Computed values

Co substituting for Al at the (101)[010] symmetric tilt grain boundary in θ-CuAl2, substituting for Al 1.9 Å from the boundary plane, one solute atom per 0.92 nm² by r²SCAN (remark: not checked against measurements; a lower structure of the clean boundary exists) → ΔE_seg from a substitutional site in bulk CuAl2 (negative = attractive) -0.15 eV